Computed values

At the PBE0-D3(BJ)//ωB97X-D3(BJ) level, gaseous OsF4 (name: osmium tetrafluoride) (remark: not checked against measurements; a ground state's spin is unsure) shows an ionization energy without geometry relaxation of 11.55 eV, an adiabatic ionization potential of 11.13 eV, a vertical electron affinity (VEA) of 3.74 eV and an electron affinity (adiabatic) of 3.81 eV.